First-principles data

[the study of adsorption in HSE06+D4 (starting from r2SCAN+rVV10's structures)] Nb2Se9 (space group P-1), (10-1) surface: adsorption energy of CO by HSE06+D4 = -0.30 eV
[the study of adsorption in HSE06+D4 (starting from r2SCAN's structures)] CdAg2Th(1 1 0) surface (space group Fm-3m): adsorption energy of CO by HSE06+D4 = -2.25 eV
[the study of adsorption in HSE06+D4 (starting from r2SCAN+rVV10's structures)] Zr6Li2BCl15(1 0 0) surface (space group I4/mmm), slab: large: adsorption energy of CO by HSE06+D4 = -0.73 eV
[the study of adsorption in HSE06+D4 (starting from r2SCAN+rVV10's structures)] ordered MoSe0.5S1.5(11-20) surface (space group P3m1): adsorption energy of CO by HSE06+D4 = -1.93 eV